Calculated properties

With rev-vdW-DF2, we obtain for the band of the Ge-Cl stretch of Cl bonded to Ge (one mode per cell) at the reacting site before the step H* + Cl* → HCl(g) (at the two atoms of one dimer (Si-H and Ge-Cl)) on (001)-oriented silicon (2×1 surface, bare apart from the active site) (in-plane cell area of 2.4 nm²) a mean length of the stretching bonds of 2.211 Å.

Calculations on the band of the Si-N stretch of NH2 bonded to Si (mixed with the motion of the slab's own bonds; one mode per cell) at the reacting site before the step N-MoF5* + N2H4 → N-MoF4(NHNH2)* + HF (earlier: MoF6 binds at N-H and loses F as HF; one surface proton had also moved) on β-Si3N4(0001) with 6.0 NH2 and 6.0 NH per nm² (1.5 nm² cell) with r²SCAN+rVV10 yield a mean length of the stretching bonds of 1.711 Å and a Cartesian force constant between the bond's two atoms (along the bond) of 22.4 eV/Å².

Calculations on the band of the O-H stretch of hydrogen-bonded OH bonded to Si (one mode per cell) at the reacting site after the step O-H* + O-SiCl3* → (O)2SiCl2* + HCl (earlier: SiCl4 binds at O-H and loses Cl as HCl) on amorphous SiO2 surface model (OH coverage = 4.1 nm⁻²) (in-plane cell area of 1.5 nm²) with r²SCAN+rVV10 (remark: one small patch, and a learned potential made the glass; the product may have lower forms) yield a mean length of the stretching bonds of 0.966 Å, a Cartesian force constant between the bond's two atoms (along the bond) of 46.7 eV/Å² and a hydrogen-bond length from H to O of 1.87 Å.

Calculations on the band of the O-H stretch of hydrogen-bonded OH bonded to two Al (one mode per cell) at the reacting site before the step O-H* + MoF6 → O-MoF5* + HF on hydroxylated α-Al2O3(0001), with 15.3 bridging OH per nm² (1.4 nm² cell) with r²SCAN+rVV10 yield a mean length of the stretching bonds of 0.973 Å, a Cartesian force constant between the bond's two atoms (along the bond) of 43.7 eV/Å² and a hydrogen-bond length from H to O of 2.08 Å.